Crystal  Symmetry  Case  Functional  Remark  Result
beta-Si3N4  P63/m  P on Si's site next to P on Si's site, charge +1, spin 1/2, about C1 symmetry, nucleus: P with 4 N at 1.58 to 1.67 Å, part of the defect, 3.11 Å from the atom with the most spin  DD-PBE0 on HSE06 geometries  this charge is never the stable one  net spin on the atom (in its Voronoi cell) 0.047 electrons
diamond cubic Si  -  Au–C complex (Au(Si)–C(i)), charge -2, spin 1/2, about Cs symmetry, nucleus: Si with 1 C at 1.81 Å and 3 Si at 2.34 to 2.42 Å, 1.81 Å from the atom with the most spin  PBEsol on HSE06 geometries  another electronic state than HSE06's  net spin on the atom (in its Voronoi cell) 0.002 electrons
alpha-quartz SiO2  -  C incorporated on the Si sublattice (C(Si)), charge +1, spin 1/2, about C1 symmetry, nucleus: Si with 4 O at 1.61 to 1.62 Å, 4.18 Å from the atom with the most spin  HSE06 hybrid DFT  -  net spin on the atom (in its Voronoi cell) 0.000 electrons
zircon-type HfSiO4  -  Hf vacancy (V(Hf)), charge -3, spin 1/2, about Cs symmetry, nucleus: O with 1 Si at 1.61 Å and 2 Hf at 2.13 to 2.30 Å, 2.74 Å from the atom with the most spin, mean of 2 alike  r²SCAN on HSE06 geometries  this charge is never the stable one  net spin on the atom (in its Voronoi cell) 0.027 electrons
4H-SiC  P63mc, hexagonal  carbon–silicon divacancy (V(C)–V(Si)), 4H polytype, charge 0, spin 1, on the hexagonal site of Si and the quasi-cubic site of C, about Cs symmetry, nucleus: Si with 4 C at 1.83 to 1.90 Å, 1.83 Å from the atom with the most spin  PBEsol on HSE06 geometries  the ground state is unsure  net spin on the atom (in its Voronoi cell) 0.019 electrons
monoclinic HfO2  P21/c  vacancy of O next to a vacancy of O, charge -3, spin 1/2, on the O site with 4 Hf at a mean 2.20 Å and the O site with 4 Hf at a mean 2.20 Å, about Ci symmetry, nucleus: Hf with 6 O at 2.07 to 2.28 Å, with the most spin, mean of 2 alike  DD-PBE0 on HSE06 geometries  -  net spin on the atom (in its Voronoi cell) 0.145 electrons
Si2N2O  Cmc21  vacancy of Si, charge +1, spin 1/2, about C1 symmetry, nucleus: Si with 1 O at 1.64 Å and 3 N at 1.70 to 1.72 Å, 1.64 Å from the atom with the most spin  r²SCAN on HSE06 geometries  the state is in doubt  net spin on the atom (in its Voronoi cell) -0.019 electrons
wurtzite GaN  -  Fe–vacancy complex (Fe(Ga)–V(N)), charge +1, spin 5/2, about Cs symmetry, nucleus: Ga with 4 N at 1.94 to 1.95 Å, 3.19 Å from the atom with the most spin, mean of 2 alike  r²SCAN on HSE06 geometries  -  net spin on the atom (in its Voronoi cell) 0.013 electrons
wurtzite AlN  P63mc  vacancy of N, charge -2, spin 1/2, about Cs symmetry, nucleus: N with 4 Al at 1.87 to 2.02 Å, 2.02 Å from the atom with the most spin, mean of 2 alike  r²SCAN on HSE06 geometries  -  net spin on the atom (in its Voronoi cell) 0.021 electrons
diamond (C)  -  vacancy–H complex (V(C)–H(i)), charge 0, spin 3/2, about C3v symmetry, nucleus: C with 3 C at 1.49 Å, with the most spin, mean of 3 alike  r²SCAN on HSE06 geometries  a state with opposed spins is lower; not HSE06's ground state  net spin on the atom (in its Voronoi cell) 0.652 electrons
zincblende SiGe  -  P–vacancy complex (P(Ge)–V(Si)), an ordered alloy, charge -2, spin 1/2, about Cs symmetry, nucleus: Si with 4 Ge at 2.40 Å, 6.24 Å from the atom with the most spin, mean of 2 alike  r²SCAN on HSE06 geometries  -  net spin on the atom (in its Voronoi cell) 0.009 electrons
bixbyite In2O3  Ia-3, cubic  Fe incorporated on the In sublattice (Fe(In)), charge +2, spin 3/2, on the In site with 6 O at a mean 2.18 Å, about S6 symmetry, nucleus: In with 6 O at 2.10 to 2.33 Å, 3.33 Å from the atom with the most spin, mean of 6 alike  HSE06 hybrid DFT  -  net spin on the atom (in its Voronoi cell) 0.006 electrons; net s spin on the atom (in its PAW sphere) 0.002 electrons; net p spin on the atom (in its PAW sphere) 0.004 electrons; net d spin on the atom (in its PAW sphere) 0.001 electrons